Simulation summary

An As–Cl defect pair (As_Si–Cl_C) in 4H-silicon carbide (C(h) and Si(h) sites, M = 1 μB (q = +1) and 0 μB (q = 0)) was studied in DFT-HSE06 (remark: depends on the cell's size; such barriers missed their lab check, and real ones can be far lower), where its classical thermal barrier for electron capture from the 1D configuration-coordinate model, starting charge state +1 equals 0.12 eV and its electron capture barrier from Marcus theory (initial charge state +1) equals 0.02 eV.
the second intermediate in the aqueous oxidation of the Si-Si bond of SiF3-SiH2OH (a cluster model of silicon) by H2O2 (3 further explicit waters, etchant at 1 mol/L, multistep oxidation; at this point: adduct) was studied in B3LYP-D4/C-PCM, where its d(Si–Si) for the bond to the leaving group equals 2.343 Å, its new-bond length d(Si–O) equals 1.839 Å and its entering group–reaction centre–leaving group bond angle equals 96 degrees.
a shorted Hf0.5Zr0.5O2-based FeCAP (Pca21 phase, (111) orientation) with Pt(111) electrodes (6 cation planes thick, ordered alloy, fcc Pt strained to fit the film, abrupt single-domain model, polarization counted from cubic fluorite, with W in place of all the outermost cations and 1 O added for each outermost cation at its top interface, polarized toward the top interface) was studied in TASK on r2SCAN+rVV10 geometries (remark: the same calculation in HSE06 missed its lab check; an electrode reconstructed; the film became distorted at an interface), where its electron Schottky barrier height with polarization pointing away from the interface equals 2.77 eV, its Φn (P pointing toward the interface) equals 2.23 eV, its φBp at the interface where P points from the electrode into the film equals 2.63 eV and its p-type SBH (polarization into the interface) equals 3.16 eV.
Within r2SCAN+rVV10, bare m-ZrO2(001) in a rearranged geometry after 1:2 exchange of oxygen for fluorine at 2.8 O sites/nm² (periodic surface cell, 1.07 nm² in area) (remark: from a provisional projection) is found to have a ⟨ICOHP⟩ of intact Zr–O back bonds, before modification, surface Zr sites taking up 2 added F of -4.62 eV and a mean ICOHP of the intact Zr–O back bonds after modification, for surface Zr bonded to 2 added F of -4.74 eV.
Within r2SCAN+rVV10, a shorted capacitor of wurtzite Al0.67Sc0.33N (0001) between Al(111) electrodes (8 cation planes thick, ordered alloy with zigzag chains of the rarer cation, fcc Al strained to fit the film, abrupt single-domain model, polarized from bottom to top, with one N vacancy in the layer of cation plane 3 from the bottom, one per 55 Å², neutral cell, planes counted from the interface that the polarization points away from) (remark: not checked against measurements; an electrode reconstructed) is found to have a defect-induced band-edge shift in cation plane 7 (referenced to EF) of -0.12 eV and a defect-induced band-edge shift in cation plane 8 (referenced to EF) of -0.02 eV.
the clean distorted cubic TaN(100) surface with an adsorbed Nb_3 cluster (most stable flat-lying geometry) was studied in DFT-PBEsol (remark: a soft, vacancy-free slab, unlike the real crystal), where its shortest Nb-Nb bond length in the cluster equals 2.55 Å, its shortest adsorbate–N(surface) distance equals 2.01 Å, its Bader charge transfer from the cluster to the support (positive when the cluster loses electrons) equals 0.86 e, its Σm_Hirshfeld over the cluster atoms (spin only) equals 0.0 Bohr magnetons and its adhesion energy relative to the free cluster frozen in its supported geometry (positive = bound) equals 11.59 eV.
Pt replacing Ti (Pt_Ti) in antiferrodistortive strontium titanium oxide (spin-1/2 center with charge -1 and roughly C1 symmetry) was studied in DFT-HSE06 (remark: some of the distortion may be the host's own), where its total oxygen spin population equals 0.27 electrons, its total platinum spin population equals 0.61 electrons, its total strontium spin population equals -0.01 electrons and its total titanium spin population equals 0.13 electrons.
A Cl atom (bonded to Hf of the surface; accepting an H bond from N, accepting an H bond from O) of reacted HCl (split into Cl (on Hf) and H (on O)) on amine-functionalized monoclinic HfO2(001) bearing 3.8 bridging NH2 and 3.8 bridging OH groups per square nanometer (adsorbed at a surface density of 0.95 × 10¹⁴ per cm²) was studied in r2SCAN ΔSCF on r2SCAN+rVV10 geometries (remark: its lab check passed, but had no case like this; the surface is metastable, as it has a lower form; other products may be lower), where its BE(Cl 2p3/2) relative to E_vac of the surface prior to adsorption (single-line experimental calibration) equals 202.26 eV.
Within PBEsol + Kubo-Greenwood, random substitution of ruthenium by silver in hexagonal ruthenium metal (P6_3/mmc, hexagonal) (c = 3.1/100 per lattice site, no phonons, direction-averaged) is found to have a residual resistivity ρ0 of 12.0 μΩ-cm and a specific residual resistivity of the defects ρ0/c of 3.8 μΩ cm per % of sites.
An O atom (bonded to 1 Ga and 3 Zn; 3.66 Å from the defect) at interstitial H (charge -1; as H on metal; nearest metals In at 1.8 Å, Zn at 1.9 Å, Zn at 2.5 Å, Zn at 3.0 Å and Zn at 3.0 Å) in amorphous InGaZnO_x (In/Ga/Zn molar ratio 1/3/6) was studied in DFT-r2SCAN (remark: not checked against measurements; a learned potential made the glass; usually not the lowest form at this charge; without the cell's charged background, about 0.2 eV higher per unit of positive charge; with the core hole its sign may differ), where its O 1s XPS binding energy shift (initial-state approximation) referenced to the mean of all O sites in the defect-free film equals 0.36 eV and its ΔEB(O 1s, initial state) with respect to the same site in the defect-free cell equals -0.09 eV.
the gas-phase reaction AlH2(CF3) → AlH + CHF3 was studied in ωB97M-V//PBE0-D3(BJ) (remark: not checked against measurements), where its Gibbs free energy change of the reaction at 700 K and 1 bar equals 8 kJ mol⁻¹.
Within r2SCAN-D4//ωB97X-D3(BJ), the protolytic elimination of HF from Ru(NH2)F4 + NH3 to form Ru(NH2)2F3 in the gas phase (remark: the same calculation in ωB97M-V missed its lab check on transition metals' reaction enthalpies) is found to have a heat of reaction ΔH at 298 K of -52.3 kJ mol⁻¹.